Calculated properties

According to r2SCAN, Ba2Pd2In (No. 65) (remark: metallic, and in good metals electrons carry most of the heat) has a Pugh's ductility index (B/G) of 2.25, a longitudinal elastic wave velocity (vl) of 3.15 km/s, a transverse elastic wave velocity vt of 1.67 km/s, an average sound speed v_avg of 1.86 km/s, a θD of 179 K and a minimal lattice thermal conductivity (k_min) of 0.38 W/mK.